{"compound": "barium iridium oxide (Ba2IrO3)", "space_group": "Immm", "method": "PBEsol with spin–orbit coupling", "a-axis plasma energy [eV]": 5.0, "plasma frequency along the b axis [eV]": 0.49, "Drude plasma energy ħω_p in the c direction [eV]": 0.21}